Calculated properties

With DFT (r2SCAN), we obtain for C on Al's site next to Hf on Al's site in α-Al2O3 (R-3c) (charge +2, C3 symmetry) a mean distance from C to 3 O neighbours (for the defect's C) of 1.298 Å and a net spin moment of 0 μB. Calculations on C on Si's site next to Zr on Si's site in α-quartz SiO2 (P3221) (charge 0, C1 symmetry) with PBEsol at r²SCAN's lattice (remark: the structure may be metastable in r2SCAN) yield a mean distance from C to 3 O neighbours (for the defect's C) of 1.381 Å.